DFT results

Crystal; Functional; Result
model E Si(110)/SiO2 interface with P jumping along Si³⁺-O-Si³⁺ (bridge 21, Si-O-Si = 139°); HSE06 (CP2K, on a learned potential's structure); "E_form vs. the atom in crystalline Si 4.06 eV; reaction energy ΔE for the diffusion step 0.814 eV"
Σ5(210) GB in Rh with interstitial P at site 1; PET-MAD (a learned potential); "mean segregation energy ΔE_seg per point defect -2.37 eV; grain-boundary energy γGB -0.978 J m⁻²; excess volume per unit area 0.856 Å"
K hop NH (O site) → Si⁴⁺ → O in a-SiO2 (model A, around site 116, Si-O-Si = 154° and 141°); PET-MAD (a learned potential); "E_form vs. the atom in crystalline Si -7.77 eV; activation energy for migration 1.95 eV"
O adlayer on a monolayer Pd film on Ir(111) under an imposed strain of -2%; the mean of r²SCAN and BEEF-vdW; "adsorption energy E_ads of O at 1/4 monolayer -0.949 eV; differential Ead of O (θ from 1/4 to 1/2 ML) -0.152 eV; adsorption energy E_ads of the O added between 1/2 and 1 ML 1.16 eV; adsorbate-induced work function change at 1/4 ML 0.85 eV; O–surface stretching frequency at 1/4 ML 467 cm⁻¹; energy cost of switching the first and second atomic layers with O on the surface -0.018 eV atom⁻¹"
P-doped Cu Σ19(331) grain boundary (large-volume substitutional site, 2× cell); r2SCAN; "mean segregation energy ΔE_seg per point defect -0.395 eV; grain-boundary energy γGB 0.689 J m⁻²; excess volume per unit area 0.671 Å; resistance-area product 0.4511 fΩ m²"
insertion of In(SiH3) into the H3Si–SiH3 bond; OrbMol (a learned potential, on PBE0 structures); "ΔE‡ for insertion 102.81 kJ/mol; reaction energy E_rxn -51.45 kJ/mol; singlet-triplet energy gap ΔEST of the attacker 124.65 kJ/mol"
the insertion of BCl into H3Si-SiH3; ωB97M-V (PySCF, def2-TZVPD); "ΔE‡ for insertion 60.30 kJ/mol; reaction energy E_rxn -217.38 kJ/mol; singlet-triplet energy gap ΔEST of the attacker 252.15 kJ/mol"
interstitial P in the amorphous film of an a-Ti0.50(Si,Ge)0.50/Si0.5Ge0.5 contact (site 2, 2 Ti, 3 Ge and 2 Si neighbors, sample 21); HSE06+SOC; "energy change on segregation from the bulk -1.54 eV; electron barrier height shift 0.0977 eV"
O on Nb(110) under +2% strain; BEEF-vdW (VASP); "adsorption energy E_ads of O at 1/4 monolayer -4.87 eV; differential Ead of O (θ from 1/4 to 1/2 ML) -4.59 eV; adsorption energy E_ads of the O added between 1/2 and 1 ML -3.80 eV; adsorbate-induced work function change at 1/4 ML -0.08 eV"
nitrogen jump along Si(1+)-Si(1+)-O in model A of the SiO2/Si(110) interface (entry 29: Si-Si distance 2.38 Å, Si-O-Si angle 143°) with an applied strain of -1.2%; PET-MAD (a learned potential); "E_form vs. the atom in crystalline Si -1.28 eV; reaction energy ΔE for the diffusion step 4.02 eV"
Σ9(221) coincidence-site-lattice boundary in molybdenum hosting carbon in interstitial cavity no. 1; PET-MAD (a learned potential); "mean segregation energy ΔE_seg per point defect -1.60 eV; grain-boundary energy γGB 1.15 J m⁻²; excess volume per unit area 0.285 Å"
Σ7(123) grain boundary in Ir with substitutional Cl at the tight site; r²SCAN (our DFT code, relaxing); "mean segregation energy ΔE_seg per point defect -1.76 eV; grain-boundary energy γGB 0.499 J m⁻²; excess volume per unit area 0.965 Å"
B for Si in the film (site 10, with 6 Ti and 1 Si as neighbours) at a contact of amorphous Ti0.50Si0.50 on Si, sample 17; r2SCAN; "volume change on adding the dopant -7.74 Å3; E_res after dopant removal 0.00042 eV; magnitude of the residual volume change ΔV_res after dopant removal 0.062 Å3"
Ga for Ge in plane 3 (site 3, with 2 Ge and 2 Si as neighbours) at a contact of amorphous Ti0.50(Si,Ge)0.50 on Si0.5Ge0.5, sample 10; r2SCAN; "volume change on adding the dopant -3.86 Å3; E_res after dopant removal 2e-05 eV; magnitude of the residual volume change ΔV_res after dopant removal 0.072 Å3"
Σ13(320) GB of Cu (one V_Cu each at the loosely and tightly packed sites); PET-MAD (a learned potential); "mean segregation energy ΔE_seg per point defect -1.17 eV; excess volume per unit area 0.289 Å"
a Σ5(310) grain boundary in Cu with S for its tight atom; PET-MAD (a learned potential); "mean segregation energy ΔE_seg per point defect -0.837 eV; grain-boundary energy γGB 0.282 J m⁻²; excess volume per unit area 0.926 Å"
a Σ13(510) grain boundary in Rh with Si in hole 3 and B for its tight atom; PET-MAD (a learned potential); "mean segregation energy ΔE_seg per point defect -1.36 eV; excess volume per unit area 0.671 Å"
Σ9(221) coincidence-site-lattice boundary in molybdenum hosting oxygen in interstitial cavity no. 1; r2SCAN; "mean segregation energy ΔE_seg per point defect -2.39 eV; grain-boundary energy γGB 0.992 J m⁻²; excess volume per unit area 0.448 Å; resistance-area product 1.091 fΩ m²"
sample 14 of the Si/amorphous Ti0.50Si0.50 junction with Si replaced by Sn at site 3 of the film (neighbour shell of 7 Ti and 3 Si); r2SCAN; "volume change on adding the dopant 6.71 Å3; E_res after dopant removal 0.00037 eV; magnitude of the residual volume change ΔV_res after dopant removal 0.30 Å3"
Pd hopping along Si³⁺-Si³⁺-O at a Si(001)/SiO2 interface, model B (entry 1: Si-Si 2.26 Å, Si-O-Si 123°) at +1.4% strain; r²SCAN (VASP, on a learned potential's structure, mesh: 2, spin orbit: False); "reaction energy ΔE for the diffusion step 1.78 eV; activation energy for migration 1.78 eV"
ruthenium (11-22) grain boundary containing interstitial sulfur (site 2) and interstitial carbon (site 3); PET-MAD (a learned potential); "mean segregation energy ΔE_seg per point defect -0.519 eV; grain-boundary energy γGB -0.167 J m⁻²; excess volume per unit area 0.751 Å"
Ga hopping along Si³⁺-O-Si⁴⁺ at a Si(001)/SiO2 interface, model B (across 2: Si-O-Si 125°) at +4.0% strain; HSE06; "E_form vs. the atom in crystalline Si 2.36 eV; reaction energy ΔE for the diffusion step -0.290 eV"
Bi hopping along Si⁰-Si³⁺-O at a Si(001)/SiO2 interface, model B (entry 5: Si-Si 2.34 Å, Si-O-Si 137°) at +4.0% strain; PET-MAD (a learned potential); "E_form vs. the atom in crystalline Si 0.408 eV; activation energy for migration 0.89 eV"
antimony impurity occupying germanium site 5 in plane 3, surrounded by 1 Ge and 3 Si, at an amorphous Ti0.50(Si,Ge)0.50 contact on Si0.5Ge0.5 (wide sample 6); r²SCAN (VASP, relaxed); "energy change on segregation from the bulk -0.74 eV; electron barrier height shift -0.284 eV; volume change on adding the dopant 9.61 Å3"
Ru(10-12) GB with S_Ru at the compressed site; PET-MAD (a learned potential); "mean segregation energy ΔE_seg per point defect -1.14 eV; excess volume per unit area 0.647 Å"
P-decorated Σ3(112) GB in Ir (interstitial position 1); PET-MAD (a learned potential, grain ang: 16, relaxed ang: 12); "mean segregation energy ΔE_seg per point defect -0.876 eV; grain-boundary energy γGB 0.0981 J m⁻²; excess volume per unit area 0.768 Å"
a Σ11(113) grain boundary in Rh with P in hole 1 and H in hole 2; r²SCAN (our DFT code, on a learned potential's structure); resistance-area product 0.7047 fΩ m²
oxygen on a monolayer of Ir on V on Pd(111) at +2.5% strain; PET-MAD (a learned potential); "adsorption energy E_ads of O at 1/4 monolayer -2.20 eV; differential Ead of O (θ from 1/4 to 1/2 ML) -1.96 eV; adsorption energy E_ads of the O added between 1/2 and 1 ML -0.91 eV; O–surface stretching frequency at 1/4 ML 455 cm⁻¹"
Σ5 twist (100) grain boundary in Cu with C in hole 1 and its roomy atom taken out and its tight atom taken out; PET-MAD (a learned potential); "mean segregation energy ΔE_seg per point defect -0.513 eV; grain-boundary energy γGB 1.24 J m⁻²; excess volume per unit area 0.810 Å"
Si hopping along O-Si⁴⁺-CH2(for O) at a Si(001)/SiO2 interface, model A (around 3: Si-O-Si 124° and 162°) at -5.0% strain; PET-MAD (a learned potential); "E_form vs. the atom in crystalline Si 4.21 eV; reaction energy ΔE for the diffusion step 0.0673 eV"
oxygen on a monolayer of Mg on Mo(110); PET-MAD (a learned potential); "adsorption energy E_ads of O at 1/4 monolayer -5.35 eV; differential Ead of O (θ from 1/4 to 1/2 ML) -5.75 eV; adsorption energy E_ads of the O added between 1/2 and 1 ML -2.92 eV; O–surface stretching frequency at 1/4 ML 279 cm⁻¹"
F2(HO)Si-OH reacting with HF + CH3OH; OrbMol (a learned potential, on PBE0 structures); "reaction barrier height ΔE‡ -0.277 eV; ΔE -0.336 eV"